harmonic transition-state theory on optB88-vdW//rev-vdW-DF2 run on reaction Ru(EtCp)2* → Ru(EtCp)* + (EtCp)* on Ru(0001) precovered with 3.8 CO per nm², cell cross-section 1.59 nm^2 (remark: the same calculation in rev-vdW-DF2 missed its lab check on clean surfaces' barriers; any barrier to entering the layer is left out; the saddle is mainly another motion than the bond's breaking; may be too fast, as any rise to the separated fragments isn't counted) finished: base-10 logarithm of the reaction probability per incident gas molecule at 300 °C, if not blocked by the layer = -0.4
PBE0-D3(BJ) on r²SCAN+rVV10 geometries run on InGaZnO4 (amorphous), reaction Zn-O + HCl → Zn-Cl + H-O of one molecule with one Zn-O bond, a single bond of length 2.05 Å selected for low TS energy, target Zn bound to 4 O, departing O bound to 2 Ga plus 2 Zn at 99°, 113° and 126° from the bond (remark: a learned potential made the glass) finished: calculated HOMO–LUMO gap at Γ of the initial molecule-free cell = 3.34 eV
HSE06 on r²SCAN geometries run on indium zinc oxide (amorphous, 1 In per 2 Zn), In atom (bonded to 6 O; 2.62 Å from the defect) at two interstitial H from a split H2 (charge 0; as one H on metal and a hydroxyl; the metals nearest to either H are Zn at 1.6 Å, Zn at 2.4 Å, Zn at 2.4 Å, Zn at 2.5 Å and In at 2.6 Å) (remark: such values missed their lab check, which had only other elements; a learned potential made the glass; the sign means little, as η is near 1) finished: ¹¹⁵In quadrupolar coupling constant C_Q = 123 MHz
r2SCAN run on indium gallium oxide (amorphous, 3 In per 1 Ga), O atom (bonded to 4 In; 3.47 Å from the defect) at interstitial H (charge -1; as a hydroxyl; nearest metals In at 2.6 Å, In at 2.6 Å, In at 2.9 Å, In at 3.2 Å and In at 3.5 Å) (remark: such values missed their lab check; a learned potential made the glass; metals trap two of the electrons, and in HSE06 such forms are almost never as stable as charge +1) finished: ¹⁷O quadrupole coupling C_Q (eQV_zz/h) = -2.27 MHz, electric field gradient asymmetry parameter = 0.45
r²SCAN+rVV10 run on amorphous Si40C44H60 (SiC:H, [H] = 42 at.%), reaction Si-H + CH3OH → Si-OCH3 + H2 of one molecule with one Si-H bond, representative 1.48 Å bond, attacked Si with 1 H, 1 C and 2 Si neighbours, leaving H with 1 Si neighbours (remark: this method missed its lab check on reaction energies; the glass is a bond-switching model) finished: reaction free energy ΔG (T = 25 °C, p = 1 bar for each gas, byproduct desorbed into the gas) = 0.37 eV, reaction free energy ΔG (T = 400 °C, p = 1 bar for each gas, byproduct desorbed into the gas) = 0.63 eV, reaction free energy ΔG (T = 900 °C, p = 1 bar for each gas, byproduct desorbed into the gas) = 0.93 eV
r2SCAN run on gallium zinc oxide (amorphous, 1 Ga per 2 Zn), O atom (bonded to 1 Ga and 2 Zn; 3.69 Å from the defect) at an O vacancy (charge +2; the missing O was bonded to 2 Ga and 2 Zn; nearest metals Zn at 2.1 Å, Ga at 2.2 Å, Ga at 2.5 Å, Zn at 2.6 Å and Zn at 3.1 Å) (remark: not checked against measurements; a learned potential made the glass; includes a lasting rearrangement of the glass; without the cell's charged background, about 0.2 eV higher per unit of positive charge; with the core hole its sign may differ) finished: O 1s binding energy shift without final-state effects, relative to the O average in the defect-free film = -0.17 eV, O 1s BE shift (initial state only, same atom, defective minus pristine) = -0.02 eV
HSE06 ΔSCF on r²SCAN+rVV10 geometries run on hydroxylated monoclinic ZrO2(-111), with 4.5 bridging OH per nm², C atom (bonded to 3 H and Hf) of intact adsorbed Hf(MeCp)2Me(OMe), coverage 0.75 per nm² (remark: its lab check passed, but had no case like this) finished: binding energy Eb of the carbon 1s level with respect to the vacuum level of the surface without adsorbates (calibrated to one measured line) = 287.68 eV
DD-r²SCAN run on ordered Hf0.5Zr0.5O2 (Pc), fluorine–titanium defect pair (F_O–Ti_Hf), ordered phase of the alloy, minimum-energy defect configuration at each q (remark: not checked against measurements) finished: relaxation volume of the defect with charge 0 = -1.3 Å³
r²SCAN ΔSCF on r²SCAN+rVV10 geometries run on bare β-Si3N4(0001), C atom (in C10H29N5Ta; bonded to 3 H and N; C-N 1.46 Å; one of 7 alike) of reacted Ta(NMe2)5 (split into C8H23N4Ta (on N and Si), H (on N) and C2H6N (on Si)), coverage 0.67 per nm² (remark: not checked against measurements; the surface is metastable, as it has a lower form; other products may be lower) finished: core-level C 1s binding-energy shift relative to C bonded to 3 H and N in gaseous Ta(NMe2)5 = 0.85 eV, initial-state part of the C 1s shift (relative to C bonded to 3 H and N in gaseous Ta(NMe2)5) = 1.90 eV, final-state (screening) part of the C 1s shift (relative to C bonded to 3 H and N in gaseous Ta(NMe2)5) = -1.05 eV
r²SCAN+rVV10 run on amorphous La2Si2O7, reaction Si-O + H2 → Si-H + H-O of one molecule with one Si-O bond, at one 1.59 Å bond picked for a low transition state, with the attacked Si bonded to 4 O, and the leaving O to 1 Si and 2 La at angles of 94° and 114° to the bond (remark: a learned potential made the glass; other bonds change too; the attacked bond doesn't fully break) finished: ZPE correction to the TS energy (relative to the gas-phase molecule and the empty glass) = 0.16 eV, change in zero-point energy on reaction (from the free molecule and the empty glass) = 0.26 eV
binary-encounter-Bethe (BEB) theory on Hartree-Fock orbitals with an ωB97M-V threshold run on gaseous SiF2(OiPr), name: difluoro(isopropoxo)silicon (remark: this method missed its lab check) finished: σ_max (total electron-impact ionization) = 12.8 Å²
r2SCAN run on anatase (TiO2), substitutional chromium on the titanium site, total magnetization (μB): 2 for q = 0, 3 for q = -1 (remark: the carrier changes its orbital on the way; the host also self-traps holes; such barriers missed their lab check, and real ones can be far lower) finished: hole capture barrier from Marcus theory (initial charge state -1) = 0.08 eV